Simulation summary

substitutional Ag on Ti sites at the (113) twin boundary of C54-TiSi2, most favourable site, one solute atom every 0.72 nm², a-shortest, c-longest axis setting
functional: r²SCAN
shortest Ag-Si distance from the solute: 2.55 Å
shortest Ag-Ti distance from the solute: 3.12 Å
Bader charge of the Ag solute: -0.38 e
Voronoi volume of the Ag solute: 16.3 Å³